Computed values

With a mean-field microkinetic model on rev-vdW-DF2 (worse than guessing on published processes), we obtain for thermal ALD of Ir on Ir(111) from Ir(C2H4)2Cp, then chd (doses: 10 Pa for 2 s then 100 Pa for 10 s, with 5 s purges, chd: 1,3-cyclohexadiene) (remark: this model missed its lab check; the model has no sink for the precursor's carbon, so any that stays limits growth; no growth of Ir, with solid C favoured; that may be false, as this functional puts deposition too far uphill) a net Ir growth per cycle (200 °C) of 0.041 atoms/nm².